DFT results

At the HISS level, interstitial H in amorphous In-Ga-Mg oxide (In:Ga:Mg = 1:1:1) (remark: a learned potential made the glass; not checked against measurements) shows an intersite standard deviation of the (+1/-1) level position (hydride centres only in the -1 state) of 0.18 eV.